{"formula": "a shorted capacitor of polar (Pca21) Hf0.5Zr0.5O2 (001) on Ti-ended TiN(111) and under Mo(110)", "case": "8 cation planes thick, ordered alloy, rock-salt TiN and bcc Mo strained to fit the film, abrupt single-domain model, polarization counted from cubic fluorite, polarized away from the top interface", "xc": "HSE06 band edges on the r2SCAN+rVV10 line-up", "remark": "this method missed its lab check; the film became distorted at an interface", "electron barrier (interface that the polarization points away from) [eV]": 1.91, "electron barrier (interface that the polarization points toward) [eV]": 0.81, "hole barrier (interface that the polarization points away from) [eV]": 3.81, "hole barrier (interface that the polarization points toward) [eV]": 4.92}